[GGA-PBEsol] Sn₃TiS₇Se [P3m1, No. 156] (remark: doubtful: it includes the strain energy of another functional's geometry): E_f = -0.59 eV/atom
[DFT-LDA] Hg₂Sb₂Te₅ [P3̄m1, No. 164], (0001) in-plane biaxial strain of -2% (remark: doubtful): density of states within about 0.2 eV of the Fermi energy = 0.286 states/eV per atom